When InTi4MgN2 (P-6m2, no. 187) is calculated with PET-MAD-S 1.6 (machine-learned potential), the cell volume per atom is 14.5 Å^3/atom.
When Al2Se5 (I4/m) (+2% uniaxial strain along [100], other dimensions held) is calculated with r2SCAN (remark: without LO-TO splitting), the highest Γ-point phonon frequency is 415 cm-1.
When PdIrMg4Ge2 (P-6m2, no. 187) is calculated with optB88-vdW, the cell volume per atom is 17.8 Å^3/atom.
We ran TM on GaPtFeMn (F-43m, no. 216) (on the lattice of MnFeNiGa) and found that its density of electronic states g(E) within roughly 0.2 eV on either side of the Fermi level is 0.511 states/eV per atom, its average vF is 2.060 10⁵ m/s, its spin polarization P close to the Fermi level is 84.62 % and its highest spin magnetic moment among all atomic sites is 2.804 μB.
We ran HSE06 on Zn3Au (P63/mmc, no. 194) and found that its theoretical Eg is 0.00 eV. Experimentally, Zn3Au (primitive cubic, Pm-3n) has a band gap of 0 eV (a metal, no gap).
We ran r2SCAN on Al4Se5S (P1) and found that its effective mass of electrons is 0.26 mₑ.
When SnPt (P213, no. 198) is calculated with r2SCAN, the theoretical Eg is 0.00 eV. When SnPt (B8_1, P63/mmc) is measured, the band gap is 0 eV (a metal, no gap).
We ran MACE-MPA-0 (machine-learned potential) on Sn4AgCo2 (R-3m, no. 166) and found that its wavenumber of the lowest-lying optical phonon at the Brillouin zone centre (negative if imaginary) is 67.95 cm-1.
When IrKS2 (R3m, no. 160) is calculated with WC, the theoretical Eg is 1.11 eV.
When SnCaAg2S4 (I-42m, no. 121) is calculated with SevenNet-0+D3(BJ) (machine-learned potential) (remark: doubtful: it relaxed to a cell whose proportions differ from the given one's by over 8%), the cell volume per atom is 24.7 Å^3/atom.
When MnNaCl3 (R-3, no. 148) (+3% biaxial strain in the (11-20) plane) is calculated with optB86b-vdW, the magnetization M is 1.00 μB per atom.
When YAl (Pm-3m) is calculated with LDA (remark: without LO-TO splitting), the highest Γ-point phonon frequency is 241 cm-1.